Simulation summary

At the r²SCAN+rVV10 level, the (001) surface of Sc15N17 [P4/nmm] shows a surface energy of 0.09 J/m2.

At the r2SCAN level, the (1 0 2) orthorhombic MoNiB surface [Pnma, #62] (no spin) shows a surface energy of 3.38 J/m2.

At the r2SCAN level, the (1 0 1) triclinic K10Na8Ge16O surface [P1, #1] (remark: may be polar) shows a surface energy of 0.33 J/m2.

According to r2SCAN, the (1 1 1) cubic Ca2RhH6 surface [Fm-3m, #225] has a surface energy of 0.60 J/m2.

At the r2SCAN level, the (1 1 0) orthorhombic Si5O4N4 surface [Pmn21, #31] shows a surface energy of 2.20 J/m2.

At the r²SCAN+rVV10 level, the (20-21) trigonal AgSb2Se6 surface [P-31m, #162] shows a surface energy of 0.34 J/m2.

At the r²SCAN+rVV10 level, the (0 1 0) orthorhombic LaReB4 surface [Pbam, #55] shows a surface energy of 2.25 J/m2.

According to r²SCAN+rVV10, the (1 0 0) orthorhombic Ni4AgBi5 surface [Cmcm, #63] (no spin) has a surface energy of 0.84 J/m2.

According to r²SCAN+rVV10, the (1 1 0) cubic Ta3Nb surface [Fm-3m, #225] has a surface energy of 2.77 J/m2.

According to r²SCAN+rVV10, the (113) surface of Sr2BiInS5 [Cmc21] has a surface energy of 0.70 J/m2.

According to r2SCAN, the (0001) trigonal Zr19Te21 surface [P31m, #157] has a surface energy of 0.75 J/m2.

According to r2SCAN, the (1 1 1) orthorhombic MgCdAs4 surface [P2221, #17] (remark: may be polar) has a surface energy of 0.63 J/m2.

At the r²SCAN+rVV10 level, the (0 1 1) monoclinic NaTaTe2 surface [P21/m, #11] (remark: perhaps lowered by a distortion) shows a surface energy of 0.52 J/m2.

According to r2SCAN, the (100) surface of LiSr15(O2)16 [C2] has a surface energy of 0.33 J/m2.

At the r2SCAN level, the (1 1 0) tetragonal CaGd3Y4N8 surface [I4/mmm, #139] shows a surface energy of 1.03 J/m2.

According to r²SCAN+rVV10, the (32-51) rhombohedral Ge28Sb3 surface [R3m, #160] has a surface energy of 1.13 J/m2.

At the r2SCAN level, the (1 1 -2) monoclinic HfMo7 surface [C2/m, #12] shows a surface energy of 3.16 J/m2.

According to r²SCAN+rVV10, the (11-20) surface of RbScTeSe [R3m] has a surface energy of 0.52 J/m2.

At the r2SCAN level, the (0 0 1) tetragonal CaPt2In7 surface [I4/mmm, #139] shows a surface energy of 0.64 J/m2.

According to r2SCAN, the (131) surface of Hf2TiO6 [P21/c] has a surface energy of 1.31 J/m2.

According to r2SCAN, the (1 1 1) cubic CoIr14Ga16 surface [Fm-3m, #225] (no spin) has a surface energy of 1.54 J/m2.

According to r²SCAN+rVV10, the (1 3 0) orthorhombic RbAgZrSeS2 surface [Cmcm, #63] has a surface energy of 0.44 J/m2.

According to r²SCAN+rVV10, the (11-20) trigonal Na4Sn3GeP4 surface [P3m1, #156] has a surface energy of 0.75 J/m2.

At the r2SCAN level, the (3 0 -1) monoclinic Lu3C2 surface [C2/m, #12] shows a surface energy of 1.17 J/m2.

At the r2SCAN level, the (0001) surface of Cs3Bi2Cu3O6 [R-3m] shows a surface energy of 0.16 J/m2.

According to r2SCAN, a (1 0 0)-oriented surface of farringtonite (tribasic magnesium phosphate) has a surface energy of 0.96 J/m2.

At the r2SCAN level, the (0 0 1) monoclinic Pt7Cu3Al2 surface [C2/m, #12] shows a surface energy of 1.09 J/m2.

At the r2SCAN level, the (0001) hexagonal Lu2Re3Al surface [P63/mmc, #194] shows a surface energy of 2.02 J/m2.

At the r2SCAN level, the (0001) rhombohedral Ti4Ge2C3 surface [R-3m, #166] shows a surface energy of 1.55 J/m2.

At the r²SCAN+rVV10 level, the (10-10) trigonal Pt4Ge surface [P3m1, #156] (remark: perhaps lowered by a distortion) shows a surface energy of 1.18 J/m2.

According to r2SCAN, the (1 0 1) monoclinic SrCaZn2O4 surface [P21/m, #11] has a surface energy of 0.87 J/m2.

According to r²SCAN+rVV10, the (100) surface of RbKPbSnBr2Cl4 [P-1] has a surface energy of 0.21 J/m2.